Computed values

Task: estimate the r²SCAN+rVV10 result for Si<sub>3</sub>BC<sub>3</sub>S (#164).
Answer: atomic volume 11.3 Å³ per atom

Q: What does DFT-r2SCAN give for ruthenium niobium oxide (RuNb<sub>2</sub>O<sub>5</sub>) (#2)?
A: The atomic volume is 14.0 Å³ per atom.

Q: What does DFT-r2SCAN give for intermetallic Ni<sub>2</sub>Pt<sub>3</sub> (#2)?
A: The atomic volume is 13.7 Å³ per atom.

Task: estimate the DFT-r2SCAN result for Ag2HfSiO5 (P21/c).
Answer: atomic volume 12.7 Å³ per atom